First-principles data

Formula & System & Method & Remark & Stable charge from the valence band maximum to the conduction band minimum of GaAs [e] \\
\hline
Ga dangling bond (backed by two As and one O) with Mg in place of the Ga near the interface of Al2O3 on Ga-terminated GaAs(001) & GaAs side, 0.7 Å from interface 1, i.e. the upper (001) face of GaAs with cation termination meeting Al₂O₃ & TASK & one site in one model; shallow levels aren't counted; the defect moves or rebonds away from this site & 0.00 \\